With r2SCAN+rVV10, we obtain for Sb2Se in P-3m1, trigonal an atomic volume of 29 Å³ per atom.

With r2SCAN, we obtain for n = 2 Ruddlesden–Popper Ti2Sr3O7 a ΔH_f of -3.4 eV/atom.

With evGW0, we obtain for corundum-type Ta2Mg4O9 a computed band gap of 7.4 eV.

With r2SCAN+rVV10, we obtain for the (110) surface of Tl2ZnSiTe4 in I-42m (remark: may be polar) a γ_surf of 0.6 J m⁻².

With r2SCAN, we obtain for the (12-1) surface plane of VIn7Cu8Se8S8 in C2, monoclinic (remark: may be polar) a γ_surf of 0.6 J m⁻².

With r2SCAN, we obtain for the (110) surface plane of Nb5Te4 in I4/m, tetragonal an E_ad (intact H2, r2SCAN) of -0.32 eV.

Calculations on tritin tetroxide in P2_1/c, monoclinic with r2SCAN+rVV10 yield an ε_s of 11.

Calculations on a dilute S solute in Nb3N in Pnma with r2SCAN yield a ΔH_sol(S on N site) of -0.90 eV, an E_sol(S_N) at the solubility limit of 1.58 eV and a volume change per S atom substituting for N of 10.2 Å3.